DFT results

According to r²SCAN, Sc3GaAlN5 (scandium gallium aluminum nitride) (I4mm) has a computed Eg of 0.7 eV.

According to revPBE, CaCdZn6S8 (calcium cadmium zinc sulfide) (P-42m) (remark: doubtful: it includes the strain energy of another functional's geometry) has an E_form of -0.9 eV per atom.

According to GGA-PBEsol, the Co-Ag-Cu compound CoAgCu (Imm2) (at 3 GPa) has a unit cell dimension a of 2.612 Å, a b-axis lattice constant of 3.568 Å, a lattice parameter c of 8.161 Å, a crystal density of 10.06 g cm⁻³, a mean NN distance of 2.546 Å and a shortest Cu nearest-neighbour distance of 2.512 Å.

At the r²SCAN level, a freestanding sheet of CaH2O2 (both in-plane lattice constants changed by +1.5%) (remark: without LO-TO splitting) shows a maximum zone-center phonon frequency (no LO-TO splitting) of 3869 1/cm.

According to HSE06@PBE, InP (indium phosphide) has a computed Eg of 1.1 eV. Measurements on it find a band gap of 1.35 eV (300 K).

At the GGA-PBE level, tetragonal WSi2 (I4/mmm) (-3.6% [001] uniaxial strain) shows a computed Eg of 0.0 eV. When WSi2 (hexagonal, P6222) is measured, the band gap is 0.4 eV (film, resistivity vs temperature).

At the GGA-PBEsol level, Cs2AuScCl6 (cesium gold scandium chloride) (P-3m1) shows a computed lowest direct band-gap energy E_dir of 2.165 eV.

According to HSE06+D3(BJ), 4H-SiC (at 9 GPa) has a computed lowest direct band-gap energy E_dir of 4.433 eV. As measured, SiC (cubic, F-43m) at ambient pressure has a smallest direct gap of 6.0 eV (300 K).

At the GGA-PBE level, SnGeN2 (I-42d) (at 3 GPa) (remark: doubtful: the gap is so narrow that the bands may be crossed or inverted) shows a computed lowest direct band-gap energy E_dir of 0.625 eV.

According to r2SCAN+SOC, Ta3Nb2VN6 (tantalum niobium vanadium nitride) (P3) ((0001) in-plane biaxial strain of +2.4%) has a DOS near EF (about ±0.4 eV) of 0.144 states/eV per atom.

At the revPBE level, NaY3S3TeSe (P-6) (remark: doubtful: it includes the strain energy of another functional's geometry) shows an E_form of -1.4 eV per atom.

At the RPBE level, MgCdO2 (magnesium cadmium oxide) (P4/mmm) (remark: doubtful: it includes the strain energy of another functional's geometry) shows an E_form of -1.6 eV per atom.